Simulation summary

Task: estimate the HSE result for a vacancy of Zr next to interstitial H in ZrSiO4 [I41/amd] (in its lowest form at each charge) (remark: not checked against measurements).
Answer: defect relaxation volume in charge state -1 at EF = E_VBM 5.3 Å3, defect relaxation volume in charge state -1 at EF = E_CBM 0.9 Å3, dΔE_f/dε for (001) in-plane biaxial strain (positive in tension), q = -1, εF = 0 at the VBM -36 meV/%, lowest slope of formation energy vs. tensile strain among defect orientations, uniaxial stress along [100], charge -1, Fermi level at the valence band maximum -76 meV/% and upper limit over orientations of the formation energy vs. tensile strain slope, uniaxial stress along [100], charge -1, Fermi energy at the valence band edge 41 meV/%

Task: estimate the RPBE result for zinc incorporated on the nickel sublattice (Zn_Ni) in B2 NiAl [Pm-3m] (remark: not checked against measurements).
Answer: V_rel 5.2 Å3, dE_f/dε for biaxial strain in the (001) plane, tension positive -34 meV/% and ∂E_form/∂ε for [100] uniaxial loading with free lateral relaxation, tensile strain positive -10 meV/%

Task: estimate the HSE result for silicon incorporated on the phosphorus sublattice (Si_P) in zinc-blende InP (lowest-energy structure taken separately for each charge).
Answer: defect relaxation volume in charge state -1 at EF = E_VBM 4.7 Å3, defect relaxation volume in charge state -1 at EF = E_CBM -9.4 Å3, dΔE_f/dε for (001) in-plane biaxial strain (positive in tension), q = -1, εF = 0 at the VBM -19 meV/% and strain sensitivity of the charged-state formation energy at the VBM, q = -1, uniaxial tensile stress along [110], signed per unit tensile strain -9 meV/%

Q: What does r²SCAN give for interstitial O in RuSi [Pm-3m] (another low site, O next to 2 Si and 2 Ru, 1.60 Å from the nearest ideal Si site) (remark: rough, from a coarse k-mesh)?
A: The V_rel is 12.3 Å3.

Task: estimate the GGA-PBEsol result for the manganese interstitial (Mn_i) in rutile SnO2 [P4_2/mnm] (at the energy minimum of the migration path) (remark: not checked against measurements).
Answer: defect relaxation volume in charge state +3 at EF = E_VBM 10.2 Å3 and defect relaxation volume in charge state +3 at EF = E_CBM 36.0 Å3

Task: estimate the HSE result for technetium incorporated on the magnesium sublattice (Tc_Mg) in periclase (MgO) (lowest-energy structure taken separately for each charge) (remark: not checked against measurements).
Answer: defect relaxation volume in charge state +2 at EF = E_VBM 5.1 Å3 and defect relaxation volume in charge state +2 at EF = E_CBM 25.8 Å3

Q: What does r²SCAN give for lithium incorporated on the indium sublattice (Li_In) in cubic In2O3 (lowest-energy structure taken separately for each charge) (remark: not checked against measurements)?
A: The Ω_rel at q = 0 is -3.3 Å3, the lowest (most negative or least positive) strain derivative of the formation energy among defect orientations, (001) biaxial tension, q = 0 is -21 meV/%, the biaxial strain coefficient of the defect formation energy ((001) plane, tensile positive), highest value over all orientations, charge state 0 is 130 meV/%, the rate of change of the formation energy with uniaxial-stress tensile strain along [110], q = 0, lowest value over orientations is -7 meV/% and the rate of change of the formation energy with uniaxial-stress tensile strain along [110], q = 0, highest value over orientations is 93 meV/%.

Q: What does r²SCAN give for F on C's site in 3C-SiC [F-43m] (in its lowest form at each charge) (remark: not checked against measurements)?
A: The defect relaxation volume in charge state +3 at EF = E_VBM is 4.9 Å3, the defect relaxation volume in charge state +3 at EF = E_CBM is 3.6 Å3, the dΔE_f/dε for (001) in-plane biaxial strain (positive in tension), q = +3, εF = 0 at the VBM is -95 meV/%, the lowest slope of formation energy vs. tensile strain among defect orientations, uniaxial stress along [110], charge +3, Fermi level at the valence band maximum is -59 meV/% and the upper limit over orientations of the formation energy vs. tensile strain slope, uniaxial stress along [110], charge +3, Fermi energy at the valence band edge is -41 meV/%.